First-principles data

Compound	Case	Functional	Remark	Electronic energy of the exit-channel complex relative to the separated-reactant asymptote [kJ mol⁻¹]
H3PO4 attack on a Ge(OH)3-OSiH3 cluster representing oxidized SiGe with Ge–O bond rupture in aqueous medium	1 further explicit water, etchant at 1 mol/L, associative path	ωB97M-V/SMD//B3LYP-D4	this method missed its lab check	-46.2
the aqueous cleavage of the Si-O bond of Si(OSiH3)F2-OSiH3 (a cluster model of SiO2) by H3PO4	6 further explicit waters, etchant at 1 mol/L, associative path	ωB97M-V/SMD//B3LYP-D4	this method missed its lab check	-30.4
Ge-Ge scission by OH⁻(aq) (Ge model cluster: GeH2(GeH3)-GeH3)	no further explicit waters, etchant at 1 mol/L, associative path	ωB97M-V/SMD//B3LYP-D4	this method missed its lab check; with so few waters the separated reactants lie too high, so the etchant seems too reactive	4.5